- AlSb (F-43m), recoiling Sb atom, bonded to 4 Al, 144-atom cell at 0 K, kicked about 3° off [-1-1-1], 3° from pointing at a bonded neighbour, on a line that passes 0.1 Å from the Al atom 2.7 Å ahead, one trajectory after a recoil of 10.9 eV: PBEsol on r2SCAN geometries (remark: not checked against measurements) stored defect energy after relaxation 3.81 eV
- amorphous Ga-Zn oxide (Ga:Zn = 1:1), defect-free, quenched sample 5: r2SCAN ΔSCF (remark: such values missed their lab check; a learned potential made the glass) shift in mean XPS binding energy difference (O 1s − Ga 2p), referenced to crystalline β-phase Ga₂O₃ -0.13 eV, change in the mean O 1s − Zn 2p binding energy difference relative to crystalline ZnO -0.14 eV
- cuprite copper(I) oxide, Cl at the O position, spin magnetic moments of 0 and 1 μB in charge states +1 and 0, respectively: HISS (remark: it has rearranged away from the named sites; one charge is never the lowest (negative U); one vibration describes it poorly; such barriers missed their lab check, and real ones can be far lower) classical hole capture barrier at charge 0 from the configuration coordinate diagram 1.20 eV
- anatase (titania), Mg at the Ti position, spin magnetic moments of 1 and 0 μB in charge states -1 and -2, respectively: hybrid DFT (HSE06) (remark: one charge is never the lowest (negative U); such barriers missed their lab check, and real ones can be far lower) classical e⁻ capture barrier (CCD curve crossing, q_initial = -1) 0.23 eV
- SiH₂Cl₂(ads) → SiHCl₂(ads) + H(ads) on Si-terminated TaSi₂(101̄2), N(CH₃)₂-precovered at 3.9 nm⁻², A = 1.53 nm²: harmonic transition-state theory on r2SCAN+rVV10//rev-vdW-DF2 (remark: the same calculation in rev-vdW-DF2 missed its lab check on clean surfaces' barriers; an adsorbed state may be short-lived; it may split as it lands; the layer rearranges into a higher form than its reference, and a lower one may exist; getting through the layer probably has a higher barrier) log10 k_fwd (s⁻¹) at 200 °C 9.5, log10 k_fwd (s⁻¹) at 300 °C 9.8, log10 k_fwd (s⁻¹) at 400 °C 10.0
- zinc-blende GeSi, Au at the Si position, ordered approximant, net defect charge +1 e, e-ph scattering omitted: r2SCAN + T-matrix and Boltzmann transport (remark: this method missed its lab check on dopants that give free carriers; rough, as its electronic state depends on the k-points; the real, disordered material conducts heat much less well; sensitive to a small gap between the defect's levels) phononic thermal conductivity at 300 K with 1 × 10¹⁷ defects per cubic centimeter 121 W/(m·K), phonon thermal conductivity at 300 K and a defect density of 1 × 10¹⁸ cm⁻³ 96.6 W/(m·K), lattice thermal conductivity at 300 K for a defect concentration of 1 × 10¹⁹ cm⁻³ 56.8 W/(m·K), κph (T = 300 K, N_def = 1 × 10²⁰ cm⁻³) 18.8 W/(m·K)
- single interstitial Y atom in a-SiBCN:H with 8% H, charge state +1, EF at midgap, averaged over the lowest-energy site of each cell: HSE06 on r2SCAN geometries (remark: not checked against measurements; the glass is a bond-switching model; the guest binds to a flaw of the glass in some cells; the glass settled further in some cells) E_sol (ref. free Y atom) -7.64 eV
- amorphous InGaZnO4 with 6.9 OH per nm², O atom (in C6H15O3Ti; bonded to H and Ti; accepting an H bond from O) of the adsorbed product of the step O-Ti(OiPr)3* + H2O → O-Ti(OH)(OiPr)2* + iPrOH (earlier: Ti(OiPr)4 binds at O-H and loses OiPr as iPrOH), coverage 0.86 per nm²: HSE06 ΔSCF on r2SCAN+rVV10 geometries (remark: its lab check passed, but had no case like this; one small patch, and a learned potential made the glass; the surface is metastable, as it has a lower form; the product may have lower forms) O 1s core ionization energy (relative to the vacuum level of the surface with no adsorbate, calibrated using one experimental peak) 535.94 eV, ΔBE(O 1s) vs. the substrate peak 1.40 eV
- gaseous Sn(OMe)3, name: trimethoxotin: binary-encounter-Bethe (BEB) theory on Hartree-Fock orbitals with an ωB97M-V threshold (remark: this method missed its lab check) maximum total electron-impact ionization cross section 16.1 Å²
- HfF₄ + GeH₄ → HfHF₃ + GeH₃F (gas-phase ligand exchange): CCSD(T)//ωB97X-D3(BJ) (remark: not checked against measurements) 298 K reaction enthalpy 165.5 kJ mol⁻¹
- amorphous In2O3, In atom (bonded to 7 O; to 6 O without the defect; 2.60 Å from the defect) at interstitial H (charge -1; as a hydroxyl; nearest metals In at 2.6 Å, In at 2.7 Å, In at 2.8 Å, In at 2.8 Å and In at 2.9 Å): DFT (r2SCAN) (remark: such values missed their lab check, which had only other elements; a learned potential made the glass; metals trap two of the electrons, and in HSE06 such forms are almost never as stable as charge +1; includes a lasting rearrangement of the glass) indium-115 quadrupolar coupling C_Q 188 MHz, η (EFG) 0.56
- amorphous Ga-Zn oxide (Ga:Zn = 5:1), O atom (bonded to 2 Ga and 1 Zn; 3.28 Å from the defect) (the higher in coupling of 2 such) at an O vacancy (charge +2; the missing O was bonded to 3 Ga and 1 Zn; nearest metals Ga at 1.9 Å, Ga at 2.3 Å, Zn at 2.5 Å, Ga at 2.8 Å and Ga at 3.0 Å): HSE06 on r2SCAN geometries (remark: such values missed their lab check; a learned potential made the glass; includes a lasting rearrangement of the glass) ¹⁷O QCC (C_Q) 5.49 MHz
- rock-salt magnesia, Cr at the Mg position, spin magnetic moments of 3 and 4 μB in charge states +1 and 0, respectively: HISS + one-dimensional multiphonon theory with HSE06 coupling (remark: from an extrapolated curve; such values missed their lab check badly, and real capture can be far faster) direct NMP electron capture cross section, 300 K, charge state +1 1.4e-15 cm²
- zircon-type ZrSiO₄, La at the Zr position, charge -1, atom: Si with 4 O at 1.61 to 1.63 Å, 3.1 Å from the defect: DFT (r2SCAN) QTAIM atomic charge of Si in the ground state 3.19 e, defect-induced change in the Bader charge on silicon 0.00 e
- Si-Si bond-breaking attack of HF₂⁻(aq) on the SiF₃-SiH₂OH cluster model of silicon, extra explicit waters: 3, etchant: 1 M, mechanism: associative: LC-ωPBE-D3(BJ)/SMD//B3LYP-D4 (remark: this method missed its lab check; the change with temperature is unreliable) log10 of the Eyring rate constant per bond (s⁻¹) at 80 °C and 1 M etchant 1.4
- amorphous In-Ga-Zn oxide (In:Ga:Zn = 2:2:1), In atom (bonded to 6 O; to 5 O without the defect; 3.56 Å from the defect) at interstitial H (charge -1; as a hydroxyl; nearest metals In at 2.6 Å, Ga at 2.7 Å, In at 2.8 Å, Ga at 2.8 Å and In at 2.8 Å): DFT (r2SCAN) (remark: such values missed their lab check, which had only other elements; a learned potential made the glass; metals trap two of the electrons, and in HSE06 such forms are almost never as stable as charge +1; includes a lasting rearrangement of the glass; the sign means little, as η is near 1) indium-115 quadrupolar coupling C_Q -157 MHz, η (EFG) 0.90
- Ti₂N (dititanium nitride) (P4₂/mnm, No. 136), one P atom captured by the Ti monovacancy, P at Ti vacancy, 5 Ti and 1 N neighbours, host N displaced off lattice sites, vacancy formation included, P from PH₃ releasing H₂, elemental Ti reference: DFT (r2SCAN) (remark: not checked against measurements) dissolution energy neglecting zero-point vibrations 3.08 eV, zero-point-corrected energy of solution ΔE_sol 2.90 eV
- GeSe (amorphous), reaction Ge-Se + H2O → Ge-OH + H-Se of one molecule with one Ge-Se bond, one site chosen for a low-lying TS, d(Ge–Se) = 2.52 Å, ∠Ge–Se–Ge = 89°, 3 Se on the attacked Ge, 2 Ge on the leaving Se: transition-state theory on r2SCAN+rVV10 (remark: not checked against measurements; a learned potential made the glass; the attacked bond doesn't fully break; a higher saddle may lie on the way; no tunnelling or back reaction) log10 of the attempt frequency in s⁻¹ at 25 °C, including the zero-point energy factor 14.1, log10 of the rate constant in s⁻¹ from the pre-reaction complex at 400 °C 6.5, log10 per-bond rate (s⁻¹, equilibrated with 1 bar of gas, 400 °C) 2.1, log10 of the attempt frequency in s⁻¹ at 400 °C, including the zero-point energy factor 12.9, log10 of the rate constant in s⁻¹ from the pre-reaction complex at 900 °C 8.9, log10 per-bond rate (s⁻¹, equilibrated with 1 bar of gas, 900 °C) 3.7
- the reaction Zr(C2H4)Cl3* → ZrCl3* + C2H4* on Al-terminated D023-ZrAl3(110): optB88-vdW//rev-vdW-DF2 (remark: the same calculation in rev-vdW-DF2 missed its lab check) activation barrier relative to the adsorbed reactant 1.12 eV
- an adlayer of CHC on Ir(100), 1.19 nm² cell: RPBE//rev-vdW-DF2 (remark: the surface itself rearranges; a forced packing, past saturation) average formation energy per adsorbed species at 10.1 per square nanometre, relative to CH₄ and H₂ in the gas phase 3.67 eV
- polar Pca2_1 ZrO₂(001) slab between the (0001) faces of two titanium electrodes shorted together, 8-cation-layer monodomain film, sharp interfaces, hcp Ti electrodes strained to the film lattice, P referenced to cubic fluorite: spin-polarized r2SCAN+rVV10 on geometries relaxed without spin (remark: the same calculation in r2SCAN+rVV10 missed its lab check; includes any change in the interface's bonding) n-type SBH difference between polarization states (away from minus toward the electrode) 0.32 eV
- amorphous SiO₂ surface carrying 4.1 × 10¹⁴ OH/cm², band of the rock of CH3 bonded to C (mixed with the C-C stretch of CH2 bonded to C and Si; wag of CH2 bonded to C and Si; one mode per cell) at the reacting site after the step O-H* + O-Si(nPr)Cl2* → (O)2Si(nPr)Cl* + HCl (earlier: Si(nPr)Cl3 binds at O-H and loses Cl as HCl), simulation cell of 1.5 nm²: DFT (PBEsol) (remark: not checked against measurements; one small patch, and a learned potential made the glass; the product may have lower forms; rough, from few k-points) integrated IR absorption intensity per cell, summed over both in-plane polarisations 37 km/mol
- alpha-aluminum oxide (R3̄c, No. 167), diffusion of the S(O)-V(O) complex, path: the lowest for long-range travel within one plane, charge 0: DFT (r2SCAN) (remark: a doubtful electronic state; not checked against measurements) migration barrier Em 4.79 eV
- wurtzite gallium(III) nitride, F-Zn pair (Fᵢ–Zn(Ga)), charge -1, Cs symmetry, local vibrational mode: the 2nd highest of 6, mostly of atoms other than the defect's F: HSE06 at r2SCAN's lattice (remark: may lie within the host's longitudinal optical band) harm. freq. 761 1/cm
- amorphous In-Ga-Zn-O (In:Ga:Zn = 1:4:1), O atom (bonded to 3 Ga; 2.72 Å from the defect) at interstitial H (charge -1; as H on metal; nearest metals Ga at 1.6 Å, Ga at 1.8 Å, Zn at 2.8 Å, Ga at 3.1 Å and In at 3.2 Å): DFT (r2SCAN) (remark: not checked against measurements; a learned potential made the glass; usually not the lowest form at this charge; without the cell's charged background, about 0.2 eV higher per unit of positive charge; with the core hole its sign may differ) O 1s binding energy shift in the initial-state approximation, relative to the O mean in the pristine film -0.29 eV, O 1s binding energy shift without final-state effects, relative to the same atom in the absence of the defect 0.11 eV
- a 6-atom Sn cluster on monolayer MoSe2, lowest form found, unreacted with the surface: HSE06+D3(BJ)//r2SCAN+rVV10 (remark: the same calculation in r2SCAN+rVV10 missed its lab check) binding energy per atom relative to isolated adatoms (positive = bound) 1.55 eV, per-atom atomization energy of the supported cluster, to free atoms and the bare surface 2.87 eV, ΔE of fission into supported clusters of size 4 and 2 2.25 eV
- wet-etch step in which HF and H₃O⁺ in water jointly break the Sn-O bond of the SnO₂ cluster model SnF₃-OSn(OH)₃, via initial addition of the incoming ligand to the metal, 1 M etchant as a preformed complex, 3 added explicit waters: PBE0-D3(BJ)/SMD//B3LYP-D4 (remark: this method missed its lab check; a structure keeps a stray imaginary mode; includes the metal's uptake of water; the metal may hold too few waters; forms with a further bridge, which can be much lower, were left out) Gibbs energy ΔG of the post-reactive complex relative to the reactants at infinite separation (25 °C) -152.7 kJ mol⁻¹
- wet-etch step in which aqueous HF₂⁻ breaks the Ga-N bond of the GaN cluster model GaF₂(H₂O)-NHGa(OH)₂(H₂O), with 3 extra explicit water molecules and 1 M etchant, route where the new group first attaches to the metal: PBE0-D3(BJ)/SMD//B3LYP-D4 (remark: this method missed its lab check; rough, as its top isn't a saddle; the metal has fewer neighbors than in many solids, so may react far more easily than its film; the metal may hold too few waters; ωB97M-V's barriers on metals are below measured ones; forms with a further bridge, which can be much lower, were left out) Gibbs energy of activation at 25 °C taken as the largest increase from the reactants or any preceding minimum 64.4 kJ mol⁻¹, log10 of the Eyring rate constant per bond (s⁻¹) at 25 °C and 1 M etchant 1.5
- vacancy-compensated 12.5 cation% Al-doped ZrO₂ in the polar Pca21 structure (3.12% of O sites vacant, dopants grouped on neighbouring cation sites), Zr₂₈Al₄O₆₂ cell at its equilibrium lattice parameters: hybrid DFT (HSE06) (remark: not checked against measurements) calculated energy band gap (counting any defect levels) 5.16 eV
- amorphous In-Ga-Zn-O (In:Ga:Zn = 1:2:1), O atom (bonded to 1 In and 2 Ga; to 1 In, 2 Ga and 1 Zn without the defect; 2.33 Å from the defect) at an O vacancy (charge 0; the missing O was bonded to 1 In and 2 Ga; nearest metals Ga at 1.4 Å, Ga at 1.5 Å, In at 3.3 Å, In at 3.4 Å and Ga at 3.5 Å): LAK on r2SCAN geometries (remark: such values missed their lab check; a learned potential made the glass; includes a lasting rearrangement of the glass) ¹⁷O QCC (C_Q) -3.12 MHz
- β-Si3N4(0001) with 6.0 NH2 and 6.0 NH per nm², reaction N-SiBr3* + NH3 → N-SiBr2(NH2)* + HBr (co-reactant's ligand exchange; following N-H* + SiBr4 → N-SiBr3* + HBr; the grafted Si is bonded to one NH of the surface), 1.50 nm² cell: HSE06-D3(BJ)//r2SCAN+rVV10 with a CCSD(T) cluster correction (remark: r2SCAN+rVV10 missed its lab check on barriers) ΔE‡ relative to the adsorbed reactants 0.54 eV, ΔE‡ relative to separated reactants 0.21 eV, reverse reaction barrier, measured from an intermediate 0.38 eV, overall energy barrier including desorption (largest rise from any state to a subsequent one) 0.60 eV
- non-crystalline In-Zn oxide of metal composition In:Zn = 1:1, Zn atom (bonded to 4 O at 1.89 to 2.04 Å), pristine, quenched model 7: r2SCAN with semicore states (remark: such values missed their lab check; a learned potential made the glass) ⁶⁷Zn quadrupolar coupling constant C_Q 20.1 MHz